First-principles data

HSE06 on r2SCAN+rVV10 geometries run on Ge-doped rutile TiO₂ (1 Ge replacing Ti in 16 formula units), no external stress (remark: not checked against measurements) finished: energy relative to 0.937 rutile TiO2 + 0.063 rutile GeO2 = 10.9 meV per formula unit